Formula & Space group & Case & Method & Result \\
\hline
Ni3AgSb2Bi & Cm, #8 & uniaxially strained by -1.5% along [001] & PET-MAD-S 1.6 (machine-learned potential) & E_strained − E_unstrained 1.325 meV per atom; uniaxial stress (tension positive) -1.552 GPa \\
La2ZnPtO6 & C2/m, #12 & - & HSE12s & calculated band-gap energy 3.78 eV \\